{"compound": "tetragonal La2PAs", "space_group": "#123", "system": "(110)-oriented surface, 9.1 Å thin film", "method": "WC", "calculated band gap [eV]": 0.00}
{"compound": "BaFeP", "space_group": "P4/nmm", "system": "(100) surface, 5.7 Å film", "method": "PBEsol", "work function [eV]": 2.59}
{"compound": "Sc3Ru2Co", "space_group": "Cmmm", "method": "BEEF-vdW", "calculated band gap [eV]": 0.00}
{"compound": "LaS2", "space_group": "Pnma", "system": "O substituting for S (site 2 of 3), 1 in 32", "method": "MACE-MPA-0 (machine-learned potential)", "substitution energy [eV]": -1.30}
{"compound": "Ca2AgZn2P3", "space_group": "P63/mmc", "system": "S substituting for P (4-fold site), 1 in 18", "method": "BEEF-vdW", "remark": "doubtful: it includes the strain energy of another functional's geometry", "substitution energy [eV]": -0.24}
{"compound": "ScPd4As2", "space_group": "P42/mnm", "system": "Si substituting for As, 1 in 8", "method": "r²SCAN+SOC", "density of states within about 0.4 eV of the Fermi level [states/eV per atom]": 0.543}
{"compound": "monoclinic HfZr2Ti3N6", "space_group": "#10", "system": "neutral missing titanium atom (site 1 of 2), 24 atoms per supercell", "method": "HSE06", "density of states within about 0.4 eV of the Fermi level [states/eV per atom]": 0.270}
{"compound": "CoPt2", "space_group": "I41/amd", "system": "(110) surface, 6.7 Å film", "method": "PBEsol", "work function [eV]": 4.95}